| formula | system | method | remark | result |
|---|---|---|---|---|
| amorphous In-Ga-Zn oxide (In:Ga:Zn = 1:1:4) | Zn atom (bonded to 4 O; 3.89 Å from the defect) at an O vacancy (charge +2; the missing O was bonded to 1 In and 3 Zn; nearest metals Zn at 2.0 Å, Zn at 2.3 Å, In at 2.4 Å, Zn at 2.6 Å and Zn at 3.3 Å) | LAK on r²SCAN geometries | such values missed their lab check; a learned potential made the glass | ⁶⁷Zn NQCC (C_Q) 18.7 MHz |
| amorphous InGaZnO$_4$ | Zn atom (bonded to 4 O at 1.94 to 2.02 Å), defect-free, melt-quenched sample 7 | r2SCAN meta-GGA | such values missed their lab check; a learned potential made the glass | ⁶⁷Zn NQCC (C_Q) -11.0 MHz; quadrupolar asymmetry parameter η$_Q$ 0.68 |
| amorphous In-Ga-Zn-O (In:Ga:Zn = 2:1:1) | Zn atom (bonded to 5 O; 3.24 Å from the defect) at interstitial H (charge -1; as H on metal; nearest metals Ga at 1.8 Å, In at 2.1 Å, Zn at 2.6 Å, Zn at 2.7 Å and In at 3.0 Å) | HSE06 on r²SCAN geometries | such values missed their lab check; a learned potential made the glass; usually not the lowest form at this charge | ⁶⁷Zn NQCC (C_Q) 12.2 MHz |
| amorphous In-Zn oxide (In:Zn = 1:1) | Zn atom (bonded to 4 O; 3.34 Å from the defect) at an O vacancy holding one H (charge +1; as H on metal; the missing O was bonded to 4 In; nearest metals In at 2.1 Å, In at 2.2 Å, In at 2.2 Å, In at 2.4 Å and Zn at 3.5 Å) | LAK on r²SCAN geometries | such values missed their lab check; a learned potential made the glass | ⁶⁷Zn NQCC (C_Q) 24.8 MHz |
| amorphous In-Ga-Zn-O (In:Ga:Zn = 3:1:2) | Zn atom (bonded to 5 O at 1.96 to 2.21 Å), defect-free, melt-quenched sample 4 | r2SCAN meta-GGA | such values missed their lab check; a learned potential made the glass | ⁶⁷Zn NQCC (C_Q) -20.5 MHz; quadrupolar asymmetry parameter η$_Q$ 0.22 |
| amorphous In-Ga-Zn oxide (In:Ga:Zn = 2:1:3) | Zn atom (bonded to 4 O at 1.94 to 2.00 Å), defect-free, quenched sample 1 | r²SCAN with semicore states | such values missed their lab check; a learned potential made the glass | ⁶⁷Zn NQCC (C_Q) 22.1 MHz |
| In-Zn-O in the amorphous phase (In:Zn at. ratio 1:3) | Zn atom (bonded to 4 O; 3.35 Å from the defect) (the higher in coupling of 2 such) at an O vacancy holding one H (charge +1; as H on metal; the missing O was bonded to 4 Zn; nearest metals Zn at 1.7 Å, Zn at 2.0 Å, Zn at 2.4 Å, Zn at 2.6 Å and Zn at 3.4 Å) | LAK on r²SCAN geometries | such values missed their lab check; a learned potential made the glass; includes a lasting rearrangement of the glass | ⁶⁷Zn NQCC (C_Q) 19.2 MHz |
| Ga-Zn-O in the amorphous phase (Ga:Zn at. ratio 1:5) | Zn atom (bonded to 4 O; 3.75 Å from the defect) at an O vacancy (charge +2; the missing O was bonded to 4 Zn; nearest metals Zn at 2.4 Å, Zn at 2.5 Å, Zn at 2.5 Å, Zn at 2.7 Å and Zn at 3.6 Å) | r2SCAN meta-GGA | such values missed their lab check; a learned potential made the glass | ⁶⁷Zn NQCC (C_Q) 29.4 MHz; quadrupolar asymmetry parameter η$_Q$ 0.84 |
| In-Zn-O in the amorphous phase (In:Zn at. ratio 1:2) | Zn atom (bonded to 4 O; 3.73 Å from the defect) at an O vacancy holding one H (charge -1; as H on metal; the missing O was bonded to 1 In and 2 Zn; nearest metals Zn at 1.8 Å, Zn at 2.0 Å, In at 2.2 Å, In at 3.2 Å and Zn at 3.3 Å) | r2SCAN meta-GGA | such values missed their lab check; a learned potential made the glass; it may ionize in a larger cell; metals trap two of the electrons, and in HSE06 such forms are almost never as stable as charge +1 | ⁶⁷Zn NQCC (C_Q) 30.8 MHz; quadrupolar asymmetry parameter η$_Q$ 0.76 |
| amorphous In-Ga-Zn-O (In:Ga:Zn = 1:1:2) | Zn atom (bonded to 4 O; 3.34 Å from the defect) at an O vacancy (charge +2; the missing O was bonded to 1 In and 3 Zn; nearest metals Zn at 2.0 Å, Zn at 2.0 Å, Zn at 2.3 Å, In at 2.4 Å and In at 3.3 Å) | HSE06 on r²SCAN geometries | such values missed their lab check; a learned potential made the glass; includes a lasting rearrangement of the glass | ⁶⁷Zn NQCC (C_Q) 21.6 MHz |
| amorphous In-Ga-Zn-O (In:Ga:Zn = 4:2:3) | Zn atom (bonded to 4 O at 1.89 to 2.05 Å), defect-free, melt-quenched sample 3 | r2SCAN meta-GGA | such values missed their lab check; a learned potential made the glass | ⁶⁷Zn NQCC (C_Q) -19.6 MHz; quadrupolar asymmetry parameter η$_Q$ 0.40 |
| Ga-Zn-O in the amorphous phase (Ga:Zn at. ratio 1:2) | Zn atom (bonded to 4 O; 2.91 Å from the defect) at an O vacancy holding one H (charge +1; as H on metal; the missing O was bonded to 2 Ga and 2 Zn; nearest metals Ga at 1.7 Å, Zn at 2.5 Å, Zn at 2.7 Å, Zn at 3.4 Å and Ga at 3.6 Å) | HSE06 on r²SCAN geometries | such values missed their lab check; a learned potential made the glass; includes a lasting rearrangement of the glass | ⁶⁷Zn NQCC (C_Q) 35.1 MHz |
| amorphous In-Ga-Zn-O (In:Ga:Zn = 5:1:6) | Zn atom (bonded to 4 O at 1.90 to 1.99 Å), defect-free, melt-quenched sample 2 | r2SCAN meta-GGA | such values missed their lab check; a learned potential made the glass | ⁶⁷Zn NQCC (C_Q) -14.3 MHz; quadrupolar asymmetry parameter η$_Q$ 0.44 |
| amorphous Ga-Zn oxide (Ga:Zn = 5:1) | Zn atom (bonded to 4 O; 3.17 Å from the defect) at an O vacancy holding one H (charge +1; as H on metal; the missing O was bonded to 3 Ga; nearest metals Ga at 1.7 Å, Ga at 1.8 Å, Ga at 2.2 Å, Ga at 3.5 Å and Ga at 3.5 Å) | HSE06 on r²SCAN geometries | such values missed their lab check; a learned potential made the glass | ⁶⁷Zn NQCC (C_Q) 44.2 MHz |
| amorphous In-Ga-Zn-O (In:Ga:Zn = 1:3:6) | Zn atom (bonded to 4 O; 3.16 Å from the defect) at an O vacancy (charge +2; the missing O was bonded to 1 In and 3 Zn; nearest metals Zn at 2.2 Å, In at 2.4 Å, Zn at 2.8 Å, Ga at 3.0 Å and Zn at 3.0 Å) | r2SCAN meta-GGA | such values missed their lab check; a learned potential made the glass | ⁶⁷Zn NQCC (C_Q) 24.5 MHz; quadrupolar asymmetry parameter η$_Q$ 0.27 |
| amorphous In-Ga-Zn-O (In:Ga:Zn = 2:2:1) | Zn atom (bonded to 5 O; 3.58 Å from the defect) at interstitial H (charge -1; as a hydroxyl; nearest metals Zn at 2.5 Å, In at 2.6 Å, In at 2.6 Å, Zn at 2.9 Å and Ga at 3.0 Å) | HSE06 on r²SCAN geometries | such values missed their lab check; a learned potential made the glass; metals trap two of the electrons, and in HSE06 such forms are almost never as stable as charge +1; includes a lasting rearrangement of the glass; the sign means little, as η is near 1 | ⁶⁷Zn NQCC (C_Q) -20.3 MHz |